Computed values

Task: estimate the r2SCAN result for the strontium platinum tin germanide SrPtSn₂Ge (space group I4mm).
Answer: mean Bader charge (Sr) 1.43 e, mean Bader charge (Pt) -1.38 e, mean Bader charge (Sn) 0.19 e and mean Bader charge (Ge) -0.44 e

Q: What does r2SCAN give for Mg16Al12Sb (space group Cm)?
A: The mean Bader charge (Mg) is 1.38 e, the mean Bader charge (Al) is -1.66 e and the mean Bader charge (Sb) is -2.08 e.

Task: estimate the r2SCAN result for Ag₂Na₄AsP (space group Amm2).
Answer: mean Bader charge (Na) 0.82 e, mean Bader charge (Ag) -0.29 e, mean Bader charge (As) -1.34 e and mean Bader charge (P) -1.35 e

Task: estimate the r2SCAN result for Rh4ZnGe2 (space group P4/mmm).
Answer: mean Bader charge (Rh) -0.38 e, mean Bader charge (Zn) 0.56 e and mean Bader charge (Ge) 0.48 e

Q: What does r2SCAN give for intermetallic MnPd₃Al (space group Cmcm)?
A: The mean Bader charge (Mn) is 0.91 e, the mean Bader charge (Pd) is -0.90 e and the mean Bader charge (Al) is 1.79 e.

Task: estimate the r2SCAN result for intermetallic PdTl₂ (space group I4/mcm).
Answer: mean Bader charge (Pd) -0.35 e and mean Bader charge (Tl) 0.17 e

Q: What does r2SCAN give for the barium zinc aluminum silicide BaZn₂AlSi (space group Imm2)?
A: The mean Bader charge (Ba) is 1.18 e, the mean Bader charge (Zn) is -0.34 e, the mean Bader charge (Al) is 0.96 e and the mean Bader charge (Si) is -1.47 e.

Task: estimate the r2SCAN+rVV10 result for C₁₅H₁₇F₂NO (space group P1̄).
Answer: mean Bader charge (C) 0.18 e, mean Bader charge (H) 0.05 e, mean Bader charge (O) -1.06 e, mean Bader charge (N) -1.08 e and mean Bader charge (F) -0.69 e

Q: What does r2SCAN+rVV10 give for the yttrium scandium telluride Y₄ScTe₅ (space group I4/m)?
A: The mean Bader charge (Y) is 1.62 e, the mean Bader charge (Sc) is 1.50 e and the mean Bader charge (Te) is -1.60 e.

Q: What does r2SCAN+rVV10 give for C₂H₅N₃NaO₄PS (space group P1̄)?
A: The mean Bader charge (Na) is 0.91 e, the mean Bader charge (C) is 2.01 e, the mean Bader charge (P) is 3.31 e, the mean Bader charge (O) is -1.34 e, the mean Bader charge (N) is -1.54 e and the mean Bader charge (H) is 0.57 e.

Task: estimate the r2SCAN result for the manganese ruthenium iridium silicide MnRuIrSi (space group F4̄3m).
Answer: mean Bader charge (Mn) 0.91 e, mean Bader charge (Ru) -0.49 e, mean Bader charge (Ir) -1.21 e and mean Bader charge (Si) 0.79 e

Task: estimate the r2SCAN result for the titanium nickel antimonide Ti₅NiSb₃ (space group P6₃/mcm).
Answer: mean Bader charge (Ti) 1.13 e, mean Bader charge (Ni) -1.17 e and mean Bader charge (Sb) -1.49 e

Q: What does r2SCAN give for the rhodium zinc boride Rh₂ZnB₂ (space group I4/mmm)?
A: The mean Bader charge (Rh) is -0.43 e, the mean Bader charge (Zn) is 0.30 e and the mean Bader charge (B) is 0.28 e.

Task: estimate the r2SCAN+U+rVV10 result for Cr2O2ClF (space group Pmm2).
Answer: mean Bader charge (Cr) 1.86 e, mean Bader charge (O) -1.22 e, mean Bader charge (Cl) -0.56 e and mean Bader charge (F) -0.72 e

Q: What does r2SCAN+rVV10 give for silver selenogallate (space group Pmn2₁)?
A: The mean Bader charge (Ag) is 0.32 e, the mean Bader charge (Ga) is 1.05 e and the mean Bader charge (Se) is -0.68 e.

Task: estimate the r2SCAN result for intermetallic Zr₄TiZn₇ (space group P1̄).
Answer: mean Bader charge (Zr) 1.15 e, mean Bader charge (Ti) 0.85 e and mean Bader charge (Zn) -0.78 e

Task: estimate the r2SCAN+rVV10 result for CsTlB2I8 (space group R-3).
Answer: mean Bader charge (Cs) 0.83 e, mean Bader charge (Tl) 0.62 e, mean Bader charge (B) 0.56 e and mean Bader charge (I) -0.32 e

Q: What does r2SCAN give for RhIrO4 (space group Cmmm)?
A: The mean Bader charge (Rh) is 1.61 e, the mean Bader charge (Ir) is 1.98 e and the mean Bader charge (O) is -0.90 e.

Task: estimate the r2SCAN+U result for the erbium vanadium oxide ErVO₃ (space group Pnma).
Answer: mean Bader charge (Er) 2.19 e, mean Bader charge (V) 1.93 e and mean Bader charge (O) -1.37 e

Q: What does r2SCAN give for intermetallic LaPt₂In₃ (space group P6/mmm)?
A: The mean Bader charge (La) is 1.58 e, the mean Bader charge (Pt) is -1.15 e and the mean Bader charge (In) is 0.24 e.

Q: What does r2SCAN give for intermetallic URhIn (space group P6̄2m)?
A: The mean Bader charge (U) is 1.38 e, the mean Bader charge (Rh) is -1.36 e and the mean Bader charge (In) is -0.02 e.

Task: estimate the r2SCAN result for intermetallic Fe₆CoIr (space group P4/mmm).
Answer: mean Bader charge (Fe) 0.25 e, mean Bader charge (Co) -0.24 e and mean Bader charge (Ir) -1.25 e

Task: estimate the r2SCAN result for intermetallic Mg₃Au₂Al₇ (space group R3̄m).
Answer: mean Bader charge (Mg) 1.57 e, mean Bader charge (Au) -2.63 e and mean Bader charge (Al) 0.08 e

Q: What does r2SCAN give for Pb2TiO(SeO3)2ClF (space group P21)?
A: The mean Bader charge (Pb) is 1.50 e, the mean Bader charge (Ti) is 2.39 e, the mean Bader charge (Se) is 2.07 e, the mean Bader charge (Cl) is -0.70 e, the mean Bader charge (O) is -1.15 e and the mean Bader charge (F) is -0.75 e.

Q: What does r2SCAN give for the platinum boride Pt₄B (space group I4₁/amd)?
A: The mean Bader charge (Pt) is -0.20 e and the mean Bader charge (B) is 0.81 e.

Task: estimate the r2SCAN result for Ti₄BBi₂ (space group I4/mcm).
Answer: mean Bader charge (Ti) 1.07 e, mean Bader charge (B) -1.86 e and mean Bader charge (Bi) -1.21 e

Q: What does r2SCAN give for the silver palladium scandium oxide Ag₃PdSc₃O₈ (space group C2/m)?
A: The mean Bader charge (Ag) is 0.58 e, the mean Bader charge (Pd) is 1.45 e, the mean Bader charge (Sc) is 2.09 e and the mean Bader charge (O) is -1.18 e.

Q: What does r2SCAN+rVV10 give for Rb₂CsSbBr₆ (space group P2₁/c)?
A: The mean Bader charge (Cs) is 0.84 e, the mean Bader charge (Rb) is 0.85 e, the mean Bader charge (Sb) is 1.46 e and the mean Bader charge (Br) is -0.67 e.

Task: estimate the r2SCAN+rVV10 result for GdOAt (space group P4/nmm).
Answer: mean Bader charge (Gd) 2.05 e, mean Bader charge (O) -1.37 e and mean Bader charge (At) -0.67 e

Q: What does r2SCAN give for Sr2InSnO6 (space group P21/c)?
A: The mean Bader charge (Sr) is 1.63 e, the mean Bader charge (In) is 1.99 e, the mean Bader charge (Sn) is 2.56 e and the mean Bader charge (O) is -1.30 e.

Task: estimate the r2SCAN+rVV10 result for La₆SbP₂S₃ (space group C2/m).
Answer: mean Bader charge (La) 1.63 e, mean Bader charge (Sb) -1.61 e, mean Bader charge (P) -1.84 e and mean Bader charge (S) -1.49 e

Q: What does r2SCAN give for intermetallic Hf₅Mn₄Al (space group P4/mmm)?
A: The mean Bader charge (Hf) is 1.02 e, the mean Bader charge (Mn) is -1.07 e and the mean Bader charge (Al) is -0.82 e.